Calculated properties

According to hybrid DFT (HSE06), a (0001) slab of corundum-type In$_2$S$_3$ (outermost layer In, subsurface 3 S, from the bulk band edges) has an electron affinity of 5.85 eV.

According to r²SCAN+rVV10, a (110) slab of CdBeTe$_2$ (space group I$\bar{4}$2d) (outermost layer Te, subsurface CdBe, from the bulk band edges) has an electron affinity of 3.17 eV.